DFT results

When the reaction Sn(acac)3* + F* → Sn vacancy + SnF(acac)3(g) at a top Sn atom (originally bonded to 5 O and 1 F) on fluorinated rutile SnO2(110) (9.3 F/nm²) (simulation cell with a 1.29 nm² cross-section parallel to the surface) is calculated with rev-vdW-DF2//r2SCAN+rVV10 (remark: not checked against measurements; a state may be metastable; crowded by its periodic images; sensitive to the slab's thickness), the energy change on desorption of the etch product is 2.92 eV.
We ran r2SCAN with semicore states on an O atom (bonded to 3 Ga and 1 Zn at 1.91 to 2.06 Å) in amorphous InGaZnO4 (defect-free, melt-quenched sample 2) (remark: such values missed their lab check; a learned potential made the glass) and found that its nuclear quadrupole coupling constant C_Q of ¹⁷O is -2.86 MHz.
When the band of the Si-H stretch of SiH bonded to three O (8 modes per cell) on α-cristobalite SiO2(101) with 4.9 Si-H per nm² (1.6 nm² cell) is calculated with PBEsol (remark: not checked against measurements; rough, from few k-points), the IR intensity per cell summed over both in-plane directions is 140 km/mol.
We ran r²SCAN on an O atom (bonded to 1 In, 1 Ga and 1 Zn at 1.80 to 2.05 Å) in In-Ga-Zn oxide (amorphous, 4:2:3 metal atomic ratio) (defect-free, melt-quenched sample 5) (remark: such values missed their lab check; a learned potential made the glass) and found that its nuclear quadrupole coupling constant C_Q of ¹⁷O is 3.42 MHz and its quadrupolar asymmetry parameter ηQ is 0.82.
When the reaction [C4H9S]* + HfCp2Cl2 → Cl* + [C4H9S]Hf(C5H5)2Cl (HfCp2Cl2 = dichlorobis(cyclopentadienyl)hafnium) at a full inhibitor layer of butanethiol (bound by BuSH → C4H9S* + ½ H2; 5.7 per nm²), less one molecule per cell, on pristine Ru(0001) (10 Pa gas pressure, 1.57 nm² cell) is calculated with transition-state theory on r2SCAN+rVV10 (remark: not checked against measurements; a higher saddle may lie on the way; from a constrained structure, not a true saddle; with estimated vibrations), the log10(A / s⁻¹) for the reaction from the adsorbed state at 250 °C is 11.6 and the base-10 logarithm of the unimolecular rate constant from the adsorbed state in s⁻¹ at 250 °C is -18.1.
When an ordered monolayer of the alkene C13H26 (Si-H* + R-CH=CH2 → Si-CH2CH2R*, R = undecyl) on (111) face of Si with one Si–H bond per top-layer atom (areal density 5.21 nm⁻², 2-molecule supercell) is calculated with rev-vdW-DF2, the number of gauche defects in the chains is 0 per cell, the average number of bonds between adsorbate and surface, Nb is 1 per molecule and the mean bonding distance between carbon in the molecule and silicon in the surface is 1.94 Å.
We ran LC-ωPBE-D3(BJ)/SMD//B3LYP-D4 on Si(OCH3)3(CH2CH2CH3) + H2O → Si(OH)(OCH3)2(CH2CH2CH3) + CH3OH (in water) (purely implicit solvation in pure water, undissociated molecules at 1 M) (remark: checked against only a few measurements) and found that its ΔG_rxn at 25 °C is -8.4 kJ/mol.
When outward diffusion of O at the Al-terminated Al3Ti(110) surface (1.4 O atoms/nm², from its most stable site 2.15 to 5 Å deep to that up to 2.15 Å deep) is calculated with r2SCAN+rVV10 on rescaled rev-vdW-DF2 geometries (remark: not checked against measurements), the overall activation energy (no ZPE) is 0.26 eV.
When the intermediate in the aqueous oxidation of the Si-H bond of Si(OSiH3)(SiH3)(OH)-H (a cluster model of silicon with oxygen) by H2O2 (3 further explicit waters, etchant at 1 mol/L, multistep oxidation; at this point: adduct) is calculated with B3LYP-D4/C-PCM, the r(Si–H_leaving) is 1.488 Å.
We ran r²SCAN on a Ga atom (bonded to 4 O; 2.93 Å from the defect) at interstitial H (charge +1; as a hydroxyl; nearest metals In at 2.5 Å, In at 2.7 Å, In at 2.7 Å, Ga at 2.8 Å and Ga at 2.9 Å) in amorphous In-Ga oxide (In:Ga = 3:1) (remark: such values missed their lab check; a learned potential made the glass; includes a lasting rearrangement of the glass) and found that its ⁷¹Ga C_Q is 10.6 MHz and its quadrupolar asymmetry parameter ηQ is 0.61.
When the second transition state in the aqueous cleavage of the Si-H bond of SiH(SiH3)2-H (a cluster model of silicon) by two HF (3 further explicit waters, etchant at 1 mol/L, its parts already together, associative path; at this point: Si-H breaks and H transfer) is calculated with ωB97M-V/SMD//B3LYP-D4, the Si–H(leaving group) Wiberg bond index is 0.42, the q_IAO(central Si) is 0.53 e and the leaving H atom charge (IAO) is -0.28 e.
We ran LAK + Boltzmann transport with a constant relaxation time on Al6Re (Cmcm) (r²SCAN meta-GGA geometry, axes labelled c, a, b from longest to shortest) (remark: the same calculation in r2SCAN missed its lab check on Hall coefficients for a constant mean free path; the mean Hall coefficient's sign depends on the scattering that is assumed; so anisotropic that a polycrystal's value can lie far from the mean) and found that its ordinary RH (B ∥ a, B → 0, 295 K) is 0.178 ×10⁻¹⁰ m³/C, its ordinary Hall effect (OHE) coefficient in a weak b-axis magnetic field at 295 K (negative for electrons) is 0.897 ×10⁻¹⁰ m³/C, its low-field ordinary RH (295 K, H ∥ c) is -0.557 ×10⁻¹⁰ m³/C and its low-field ordinary Hall constant at 295 K, averaged over field directions (positive if hole-like) is 0.173 ×10⁻¹⁰ m³/C.
We ran ωB97M-V//PBE0-D3(BJ) on the gas-phase reaction Ge(nBu)Cl3 → GeHCl3 + C4H8 (C4H8: 1-butene) (remark: not checked against measurements) and found that its one-step activation enthalpy at 298 K is 322.1 kJ/mol, its one-step Gibbs energy of the transition state relative to the reactants at 298 K and 1 bar is 325 kJ/mol, its one-step Gibbs energy of the transition state relative to the reactants at 500 K and 1 bar is 326 kJ/mol and its one-step Gibbs energy of the transition state relative to the reactants at 700 K and 1 bar is 326 kJ/mol.
When the aqueous conversion of [Ce(SO4)(OH)(H2O)6] (dodecahedral, doublet, ligand bound by 1 sulfuryl O) to [Ce(SO4)(OH)(H2O)4] (pentagonal bipyramidal, doublet, ligand bound by 2 sulfuryl O) (balanced by liquid water; ligand, in any protonation state: sulfate) is calculated with r2SCAN-D4/SMD//B3LYP-D4 with no outer waters (remark: not checked against measurements; Ce's f orbital was held fixed, which can move it by several kJ/mol), the standard Gibbs free energy change at 25 °C is 3.2 kJ/mol.
When the gas-phase reaction Y(SiH3)3 → Y(SiH3)2 + SiH3 is calculated with PBE0-D3(BJ) (remark: not checked against measurements), the bond dissociation enthalpy at 298 K is 229.0 kJ/mol and the entropy of reaction at 298 K and 1 bar is 124 J/(mol K).
When the aqueous cleavage of the Si-O bond of SiF3-OSiH3 (a cluster model of SiO2) by H2PO4⁻ (3 further explicit waters, etchant at 1 mol/L, an alternative to the lowest path found, associative path) is calculated with r2SCAN-D4/SMD//B3LYP-D4 (remark: this method missed its lab check), the ΔG‡ at 25 °C (maximum rise in G from the reactants or any prior minimum) is 31.3 kJ/mol.